Formula, Space group, System, Functional, Remark, Total magnetic moment per cell [Bohr magnetons], Maximum local spin moment [Bohr magnetons]
Mg6S4SeTe, "P3m1, no. 156", "Cl replacing S (site 2 of 4), site fraction 1/16", LAK, "doubtful: the moment doesn't fit the electron count, so bands are partly filled on this k-mesh", 0.547, 0.017
VTiHf2O8, "Pm, no. 6", "F replacing O (site 3 of 8), site fraction 1/16", WC, -, 3, 1.500
Cs3ScV2O8, P-3m1, "neutral Cs vacancy (12-fold site), 28-atom cell", r2SCAN0, -, 1, 0.148
ordered AlP0.75As0.25, "R3m, no. 160", "S replacing P (site 2 of 3), site fraction 1/12", DFT (LDA), doubtful, 0.124, 0.004
Sn3ZrS4Se4, "P3m1, no. 156", "Cl replacing S (site 1 of 4), site fraction 1/12", BLYP, doubtful, 0.362, 0.029
WSSe, P-6m2, "Bi substituting for Se, 1 in 8", DFT (LDA), doubtful, 0.335, 0.071
ordered In0.5Ga0.5Se, -, "neutral vacancy on the In sublattice in a sheet, calculated in a cell of 32 atoms", DFT (PBE), -, 1, 0.142
ordered GaSe0.25S0.75, "Pm, no. 6", "neutral vacancy on the Ga sublattice (site 4 of 4), calculated in a cell of 32 atoms", PBE+D4, doubtful, 0.161, 0.052
ordered Mg0.25Zn0.75O, "Cm, no. 8", "neutral vacancy on the Mg sublattice (site 1 of 2), calculated in a cell of 32 atoms", DFT (r2SCAN), -, 1.964, 0.414
MgGeP2, I-42d, "neutral P vacancy, 32-atom cell", DFT (PBE), -, 0.926, 0.063
Al2RuBiO6, "R3, no. 146", "Mn replacing Al (site 2 of 2), Mn doping level: 12.5%", DFT (PBEsol), -, 5.989, 2.731
CdZn2Te3, P3m1, "neutral F interstitial, 24-atom cell", DFT (LDA), doubtful, 0.000, 0.000